Simulation summary

Task: estimate the optB88-vdW//rev-vdW-DF2 result for tantalum adatom layer on the aluminum-terminated Al3Ta(110) surface (slab area 1.4 × 10⁻¹⁴ cm² per cell) (remark: not checked against measurements).
Answer: mean formation energy per adsorbate (0.7 per nm², against Ta(s)) 2.14 eV and mean formation energy per adsorbate (17.2 per nm², against Ta(s)) 0.64 eV

Q: What does RPBE//rev-vdW-DF2 give for F/CoSi(100) adlayer system with atomic F on the mixed Co/Si termination (slab area 1.17 × 10⁻¹⁴ cm² per cell) (remark: not checked against measurements)?
A: The mean formation energy per adsorbate (0.9 per nm², against F2(g)) is -3.61 eV, the mean formation energy per adsorbate (2.6 per nm², against F2(g)) is -3.61 eV and the mean formation energy per adsorbate (5.1 per nm², against F2(g)) is -3.55 eV.

Task: estimate the RPBE//rev-vdW-DF2 result for surface-bound BH on the (0001) facet of ruthenium (slab area 1.02 × 10⁻¹⁴ cm² per cell) (remark: lies above a mixture of thinner and denser layers in rev-vdW-DF2).
Answer: mean formation energy per adsorbate (3.9 per nm², against BH3(g) and H2(g)) -1.56 eV and mean formation energy per adsorbate (9.8 per nm², against BH3(g) and H2(g)) -1.57 eV

Task: estimate the RPBE//rev-vdW-DF2 result for an adlayer of Me-amd on Ru/Si-terminated CsCl-type RuSi(110) (1.7 nm² cell, Me-amd: N,N'-dimethylacetamidinate) (remark: not checked against measurements).
Answer: mean formation energy per adsorbate (0.6 per nm², against CH4(g), NH3(g) and H2(g)) 5.04 eV, mean formation energy per adsorbate (1.2 per nm², against CH4(g), NH3(g) and H2(g)) 5.24 eV, mean formation energy per adsorbate (1.8 per nm², against CH4(g), NH3(g) and H2(g)) 5.31 eV, mean formation energy per adsorbate (2.4 per nm², against CH4(g), NH3(g) and H2(g)) 5.39 eV, mean formation energy per adsorbate (2.9 per nm², against CH4(g), NH3(g) and H2(g)) 5.56 eV and mean formation energy per adsorbate (3.5 per nm², against CH4(g), NH3(g) and H2(g)) 5.84 eV

Task: estimate the optB88-vdW//rev-vdW-DF2 result for an adlayer of atomic F on N-terminated ε-TaN(10-11) (1.12 nm² cell) (remark: not checked against measurements; the surface itself rearranges; at best metastable in rev-vdW-DF2; may be far too high, as forms that rebuild the surface were set aside).
Answer: mean formation energy per adsorbate (19.7 per nm², against F2(g)) -3.40 eV

Task: estimate the r2SCAN+rVV10//rev-vdW-DF2 result for OH adlayer on Si-terminated NbSi2(10-12) (slab area 1.53 × 10⁻¹⁴ cm² per cell) (remark: not checked against measurements; the surface itself rearranges; at best metastable in rev-vdW-DF2; lies above a mixture of thinner and denser layers in rev-vdW-DF2; may be far too high, as forms that rebuild the surface were set aside).
Answer: mean formation energy per adsorbate (15.6 per nm², against H2O(g) and H2(g)) -1.03 eV

Task: estimate the optB88-vdW//rev-vdW-DF2 result for (CH3)3CN adlayer on Si-terminated Mo5Si3(110) (slab area 1.01 × 10⁻¹⁴ cm² per cell) (remark: not checked against measurements).
Answer: mean formation energy per adsorbate (1.0 per nm², against CH4(g), NH3(g) and H2(g)) 1.35 eV, mean formation energy per adsorbate (2.0 per nm², against CH4(g), NH3(g) and H2(g)) 1.33 eV, mean formation energy per adsorbate (3.0 per nm², against CH4(g), NH3(g) and H2(g)) 1.66 eV and mean formation energy per adsorbate (4.0 per nm², against CH4(g), NH3(g) and H2(g)) 1.89 eV

Q: What does r2SCAN+rVV10//rev-vdW-DF2 give for a layer of O adatoms on Si-terminated RhSi (011) (MnP-type, axes b < a < c) (slab area 1.58 × 10⁻¹⁴ cm² per cell) (remark: not checked against measurements; the surface itself rearranges; lies above a mixture of thinner and denser layers in rev-vdW-DF2)?
A: The mean formation energy per adsorbate (5.1 per nm², against O2(g)) is -2.42 eV and the mean formation energy per adsorbate (7.6 per nm², against O2(g)) is -2.62 eV.

Task: estimate the rev-vdW-DF2 result for an adlayer of SiF on Ir(111) (1.03 nm² cell) (remark: the surface itself rearranges; at best metastable in rev-vdW-DF2; lies above a mixture of thinner and denser layers in rev-vdW-DF2).
Answer: mean formation energy per adsorbate (14.5 per nm², against HF(g), SiH4(g) and H2(g)) -1.86 eV

Q: What does RPBE//rev-vdW-DF2 give for an adlayer of Cp on Mo(111) (1.2 nm² cell) (remark: not checked against measurements; a forced packing, past saturation)?
A: The mean formation energy per adsorbate (5.0 per nm², against CH4(g) and H2(g)) is 6.83 eV and the mean formation energy per adsorbate (5.8 per nm², against CH4(g) and H2(g)) is 11.12 eV.

Q: What does optB88-vdW//rev-vdW-DF2 give for atomic Si overlayer on CoSi2(111), Si-terminated surface (slab area 1.12 × 10⁻¹⁴ cm² per cell) (remark: not checked against measurements)?
A: The mean formation energy per adsorbate (0.9 per nm², against SiH4(g) and H2(g)) is -0.08 eV, the mean formation energy per adsorbate (16.1 per nm², against SiH4(g) and H2(g)) is -0.21 eV and the mean formation energy per adsorbate (21.5 per nm², against SiH4(g) and H2(g)) is 0.33 eV.

Q: What does r2SCAN+rVV10//rev-vdW-DF2 give for an adlayer of TaCp on Si-terminated TaSi2(10-12) (slab area 2.04 × 10⁻¹⁴ cm² per cell) (remark: not checked against measurements; the surface itself rearranges)?
A: The mean formation energy per adsorbate (2.0 per nm², against Ta(s), CH4(g) and H2(g)) is 4.20 eV, the mean formation energy per adsorbate (2.5 per nm², against Ta(s), CH4(g) and H2(g)) is 4.30 eV, the mean formation energy per adsorbate (2.9 per nm², against Ta(s), CH4(g) and H2(g)) is 4.46 eV and the mean formation energy per adsorbate (3.4 per nm², against Ta(s), CH4(g) and H2(g)) is 4.67 eV.

Q: What does RPBE//rev-vdW-DF2 give for a layer of Cl adatoms on the Si-terminated (10-11) surface of hexagonal MoSi2 (slab area 1.07 × 10⁻¹⁴ cm² per cell) (remark: not checked against measurements; the surface itself rearranges)?
A: The mean formation energy per adsorbate (5.6 per nm², against Cl2(g)) is -1.59 eV, the mean formation energy per adsorbate (7.5 per nm², against Cl2(g)) is -1.51 eV and the mean formation energy per adsorbate (9.4 per nm², against Cl2(g)) is -1.33 eV.

Task: estimate the RPBE//rev-vdW-DF2 result for adsorbed layer of B atoms on Ni(111) (slab area 0.85 × 10⁻¹⁴ cm² per cell) (remark: not checked against measurements; the surface itself rearranges; lies above a mixture of thinner and denser layers in rev-vdW-DF2).
Answer: mean formation energy per adsorbate (4.7 per nm², against BH3(g) and H2(g)) -1.06 eV

Q: What does optB88-vdW//rev-vdW-DF2 give for an adlayer of TiCp on Si-terminated TiSi(210) (axes b < c < a) (slab area 1.95 × 10⁻¹⁴ cm² per cell) (remark: not checked against measurements)?
A: The mean formation energy per adsorbate (3.6 per nm², against Ti(s), CH4(g) and H2(g)) is 4.17 eV.

Task: estimate the r2SCAN+rVV10//rev-vdW-DF2 result for layer of C adatoms on the Al-terminated (001) surface of θ-phase CuAl2 (slab area 1.46 × 10⁻¹⁴ cm² per cell) (remark: not checked against measurements; the surface itself rearranges; at best metastable in rev-vdW-DF2).
Answer: mean formation energy per adsorbate (12.3 per nm², against CH4(g) and H2(g)) 2.35 eV

Task: estimate the rev-vdW-DF2 result for H/Ti5Si3(0001) adlayer system with atomic H on the mixed Si/Ti termination (slab area 1.44 × 10⁻¹⁴ cm² per cell) (remark: not checked against measurements).
Answer: mean formation energy per adsorbate (2.1 per nm², against H2(g)) -1.36 eV, mean formation energy per adsorbate (4.2 per nm², against H2(g)) -0.97 eV, mean formation energy per adsorbate (14.6 per nm², against H2(g)) -0.48 eV and mean formation energy per adsorbate (23.6 per nm², against H2(g)) -0.23 eV

Q: What does RPBE//rev-vdW-DF2 give for an adlayer of Me-amd on Al/Ni-terminated NiAl(110) (1.64 nm² cell, Me-amd: N,N'-dimethylacetamidinate) (remark: not checked against measurements; a forced packing, past saturation)?
A: The mean formation energy per adsorbate (4.3 per nm², against CH4(g), NH3(g) and H2(g)) is 6.76 eV.

Q: What does RPBE//rev-vdW-DF2 give for surface-bound CN on the mixed Hf/N-terminated (100) plane of HfN (slab area 1.03 × 10⁻¹⁴ cm² per cell) (remark: not checked against measurements)?
A: The mean formation energy per adsorbate (1.0 per nm², against CH4(g), NH3(g) and H2(g)) is 1.75 eV, the mean formation energy per adsorbate (2.9 per nm², against CH4(g), NH3(g) and H2(g)) is 1.88 eV, the mean formation energy per adsorbate (3.9 per nm², against CH4(g), NH3(g) and H2(g)) is 1.94 eV, the mean formation energy per adsorbate (4.9 per nm², against CH4(g), NH3(g) and H2(g)) is 2.01 eV, the mean formation energy per adsorbate (5.8 per nm², against CH4(g), NH3(g) and H2(g)) is 2.11 eV and the mean formation energy per adsorbate (6.8 per nm², against CH4(g), NH3(g) and H2(g)) is 2.24 eV.

Q: What does rev-vdW-DF2 give for an adlayer of atomic W on Si-terminated tetragonal WSi2(112) (1.24 nm² cell) (remark: not checked against measurements)?
A: The mean formation energy per adsorbate (0.8 per nm², against W(s)) is 1.45 eV, the mean formation energy per adsorbate (17.7 per nm², against W(s)) is 0.88 eV and the mean formation energy per adsorbate (19.3 per nm², against W(s)) is 0.93 eV.

Task: estimate the r2SCAN+rVV10//rev-vdW-DF2 result for a layer of adsorbed CH3O on β-Mo2N(001) with mixed Mo/N termination (slab area 1.08 × 10⁻¹⁴ cm² per cell) (remark: not checked against measurements; the surface itself rearranges; a forced packing, past saturation).
Answer: mean formation energy per adsorbate (12.0 per nm², against CH4(g), H2O(g) and H2(g)) 0.69 eV and mean formation energy per adsorbate (13.0 per nm², against CH4(g), H2O(g) and H2(g)) 1.04 eV

Q: What does r2SCAN+rVV10//rev-vdW-DF2 give for an overlayer of N atoms on HfSi(210) (Si termination, b < c < a) (slab area 1.07 × 10⁻¹⁴ cm² per cell) (remark: not checked against measurements; the surface itself rearranges; may be far too high, as forms that rebuild the surface were set aside)?
A: The mean formation energy per adsorbate (15.9 per nm², against N2(g)) is -1.31 eV and the mean formation energy per adsorbate (16.8 per nm², against N2(g)) is -1.25 eV.

Q: What does RPBE//rev-vdW-DF2 give for surface-bound NH on the (111) facet of rhodium (slab area 1.01 × 10⁻¹⁴ cm² per cell) (remark: the surface itself rearranges)?
A: The mean formation energy per adsorbate (11.9 per nm², against NH3(g) and H2(g)) is 1.04 eV and the mean formation energy per adsorbate (12.9 per nm², against NH3(g) and H2(g)) is 1.14 eV.

Q: What does r2SCAN+rVV10//rev-vdW-DF2 give for adsorbed layer of H atoms on Co(0001) (slab area 0.85 × 10⁻¹⁴ cm² per cell) (remark: not checked against measurements; its magnetic state may differ from rev-vdW-DF2's)?
A: The mean formation energy per adsorbate (9.4 per nm², against H2(g)) is -0.60 eV, the mean formation energy per adsorbate (11.8 per nm², against H2(g)) is -0.56 eV, the mean formation energy per adsorbate (14.1 per nm², against H2(g)) is -0.52 eV, the mean formation energy per adsorbate (16.5 per nm², against H2(g)) is -0.48 eV, the mean formation energy per adsorbate (18.8 per nm², against H2(g)) is -0.45 eV and the mean formation energy per adsorbate (21.2 per nm², against H2(g)) is -0.36 eV.